At the HISS level, the oxygen vacancy after N addition in the near-interface region of Al2O3 (amorphous) on In2O3(001) (bixbyite) (1.2 Å into the amorphous Al2O3 from interface 1) (remark: one site in one model; a metastable level in HSE06; includes a wider rearrangement of the stack; the same calculation in HSE06 missed its lab check) shows a charge-transition level (+4/+3) above the valence band edge of bixbyite In2O3 of 3.05 eV and a charge-transition level (+3/+2) above the valence band edge of bixbyite In2O3 of 1.85 eV.